At the r2SCAN level, SmNi4P2 [P42/mnm] (remark: 4f moments left out) shows a magnetic moment of 0.00 μB per atom. According to r2SCAN+rVV10, the silver mercury aluminum telluride AgHg2AlTe4 [I-42m] has a magnetic moment of 0.00 μB per atom. According to r2SCAN+rVV10, the calcium tantalum oxide Ca4Ta2O9 [P-3c1] has a magnetic moment of 0.00 μB per atom. At the r2SCAN level, the silver scandium selenide AgScSe2 [P3m1] shows a magnetic moment of 0.00 μB per atom. At the r2SCAN level, MgAlON [Pca21] shows a magnetic moment of 0.00 μB per atom. According to r2SCAN, Mg2 O1 Se1 [Pmmn] has a magnetic moment of 0.00 μB per atom. According to r2SCAN, intermetallic TbFe2Al10 [Cmcm] (remark: 4f moments left out) has a magnetic moment of 0.00 μB per atom. According to r2SCAN+U, the cobalt indium oxide Co4InO8 [F-43m] (remark: the magnetic order is undecided) has a magnetic moment of 0.08 μB per atom. At the r2SCAN level, Ti6Sn2O [I4/mmm] shows a magnetic moment of 0.00 μB per atom. According to r2SCAN+rVV10, Cd1 Cl1 S2 Sb1 [Pnma] has a magnetic moment of 0.00 μB per atom. According to r2SCAN, Cd1 In4 S1 Sb4 [R3m] has a magnetic moment of 0.00 μB per atom. According to r2SCAN, Ge2 O6 Pb1 [P4_2/mnm] has a magnetic moment of 0.00 μB per atom. At the r2SCAN+rVV10 level, the iron tantalum sulfide FeTa4S8 [P6_3/mmc] shows a magnetic moment of 0.26 μB per atom. At the r2SCAN+rVV10 level, Cd1 Hg2 S2 Se1 [Cmc2_1] shows a magnetic moment of 0.00 μB per atom. At the r2SCAN level, intermetallic Mn6CoRu [Cmmm] shows a magnetic moment of 1.11 μB per atom. At the HSE06 level, the calcium indium nitride Ca3InN3 [P6_3/m] shows a magnetic moment of 0.00 μB per atom. According to r2SCAN+D4, rhodium diantimonide (RhSb2) [P-1] has a magnetic moment of 0.00 μB per atom. At the r2SCAN+rVV10 level, Cu2 Ge1 S1 Te2 [Cc] shows a magnetic moment of 0.00 μB per atom. At the r2SCAN level, As2 Ge1 K2 [Ibam] shows a magnetic moment of 0.00 μB per atom. According to B3LYP, the lithium strontium nitride LiSrN [P4_2/mmc] has a magnetic moment of 0.00 μB per atom. At the r2SCAN+rVV10 level, B1 Se1 Ta1 [R-3m] shows a magnetic moment of 0.00 μB per atom. At the r2SCAN level, intermetallic Sm3Mg2In [P-3m1] (remark: 4f moments left out) shows a magnetic moment of 0.00 μB per atom. According to r2SCAN0, the yttrium platinum fluoride YPtF7 [P2_1/c] has a magnetic moment of 0.00 μB per atom. At the r2SCAN level, the lithium lanthanum tantalum oxide LiLa2TaO6 [P2_1/c] shows a magnetic moment of 0.00 μB per atom.